Calculated properties

HSE06+BSE run on Sr2GeO4 [Ama2], -3% biaxial strain in the (010) plane finished: refractive index at 589 nm with excitons = 1.900
HSE06+BSE run on SnZrO4 [P2_1/c, No. 14] finished: refractive index at 589 nm with excitons = 2.103
G0W0+BSE run on AlH3 [R-3c] finished: refractive index at 589 nm with excitons = 2.146
HSE06+BSE run on AlSrNaH6 [F-43m, No. 216], +4.5% shear strain between [001] and [110] finished: refractive index at 589 nm with excitons = 2.161